| formula | space group | system | theory | remark | result |
|---|---|---|---|---|---|
| AuIn | P21/m | neutral Au vacancy, 24-atom cell, Au-rich | DFT-HSE06 | doubtful: it includes the strain energy of another functional's geometry | energy of formation 0.9 eV |
| Sr$_4$RuGaO$_8$ | No. 65 | Sr-site Na (NaSr) (site 2 of 2), 12.5% Na | DFT-PBEsol | not the ground state | total magnetic moment per cell 5 Bohr magnetons; maximum site-projected spin moment 1.305 Bohr magnetons |
| La$_3$YIn$_4$ | No. 123 | In-site Cd (CdIn) (8-fold site), 1 in 16 | vdW-DF2 | doubtful: it includes the strain energy of another functional's geometry | substitutional energy 0.2 eV |
| MnFe$_2$Ni(11$\bar{2}$0) slab | No. 156 | 4.9 Å film | DFT-PBEsol | doubtful | average DOS within approximately ±0.2 eV of the Fermi level 1.142 states/eV per atom; near-E$_F$ spin polarization -31.91 %; maximum site-projected spin moment 3.559 Bohr magnetons |
| BaCaAg$_2$Zn$_2$(11$\bar{2}$0) slab | No. 164 | 9.3 Å film | DFT-HSE06 | - | workfunction 2.9 eV |
| Ru8GeSi7 | P4/mmm | neutral Ge-on-Si antisite (site 1 of 5), 32-atom cell | DFT-HSE06 | - | average DOS within approximately ±0.4 eV of the Fermi level 0.124 states/eV per atom |
| TaSn(001) slab | No. 198 | 10.8 Å film | rMS-RPBEl | - | workfunction 4.0 eV |
| Cs$_2$Li$_4$AsSb | No. 25 | neutral vacancy on the Sb sublattice (VSb), 32-atom cell, from the pure elements | SevenNet-0 (machine-learned potential) | - | energy of formation 2.4 eV |
| KNa2VSe4 | I-42m | - | DFT-HSE06 | - | computed band-gap energy 1.9 eV |
| BaMgBiH(11$\bar{2}$0) slab | No. 156 | 4.8 Å film | DFT-HSE06 | - | computed band-gap energy 1.5 eV |
| V$_7$Co(100) slab | No. 139 | 10.3 Å film | DFT-HSE06 | doubtful: it includes the strain energy of another functional's geometry | surface energy γ 2.9 J/m2 |
| Ba$_2$Sr$_2$PbGeS$_8$ | No. 6 | - | DFT-PBEsol | - | volume 27 A^3/atom |
| Pt7Ag5 | C2/m | (001) surface, 6.9 Å film | DFT (LDA) | doubtful: it includes the strain energy of another functional's geometry | surface energy γ 1.9 J/m2 |
| HfTiNi2Si2 | R3m | (11-20) surface, 9.9 Å film | MACE-MPA-0 (machine-learned potential) | - | surface energy γ 2.0 J/m2 |
| MgZnPb$_6$S$_6$Se$_2$ | No. 44 | - | r²SCAN+rVV10+SOC | doubtful: it includes the strain energy of another functional's geometry | E$_f$ -0.7 eV/atom |
| ZnPbAsSb | No. 24 | - | vdW-DF2 | - | E$_f$ 0.0 eV/atom |